compound	space group	functional	result
ReBeB	Pnma, #62	PBE	atomic volume 9 Å³/atom
LaRuBe	P4/nmm, #129	r²SCAN+rVV10	formation enthalpy -0.2 eV per atom
Sr2CuO2I2	I4/mmm, #139	r²SCAN+rVV10	magnetization M 0.0 μB/atom
InThF7	C2	HSE06	formation enthalpy -3.5 eV per atom